When TaVMn2 (Cmmm) is calculated with MS2, the D(E) averaged from about 0.4 eV below to about 0.4 eV above E_F is 0.321 states/eV per atom.
We ran r2SCAN+D3(BJ) on monoclinic zirconium triselenide (ZrSe3) (P21/m, No. 11) ([010] axis strained uniaxially by +1%) and found that its calculated direct band gap is 0.991 eV.
We ran PET-OMat-S (machine-learned potential) on trigonal LiLaTe2 (P-3m1, No. 164) (remark: without LO-TO splitting) and found that its highest Γ-point phonon frequency is 259 cm⁻¹.
When monoclinic Ba2LaSbO6 (C2/m, No. 12) is calculated with r2SCAN+D3(BJ)-ATM, the lowest optical phonon frequency at Γ (imaginary shown as negative) is 42.56 cm⁻¹, the direction-averaged optical dielectric constant is 4.015 and the n_∞ (orientational average) is 2.004.